Task: estimate the rev-vdW-DF2 result for the band of the wag of NH2 bonded to Al and N (one mode per cell) at the reacting site after the step N2H4(g) → N2H3* + H* (at two bonded surface atoms (bare Al and bare N)) on clean AlN(10-10) (1.2 nm² cell) (remark: not checked against measurements; the product may have lower forms).
Answer: infrared band strength per cell for out-of-plane polarisation 30 km/mol